Computed values

| formula | case | theory | remark | Bader charge on O in the ground state [e] | q_Bader(O) with the core hole (hole charge included) [e] |
|---|---|---|---|---|---|
| amorphous SiO2 after drying, with 1.4 free OH/nm² and exposed, strained Si centers | surface O atom (bonded to Si, and to Si of the adsorbate; 0.4 Å below the adsorbate-free surface's top heavy atom) beside reacted SiH4 (split into SiH3 (on O) and H (on Si)), coverage = 0.69/nm2 | r2SCAN on r2SCAN+rVV10 geometries | one small patch, and a learned potential made the glass; the surface is metastable, as it has a lower form; other products may be lower | -1.63 | -0.93 |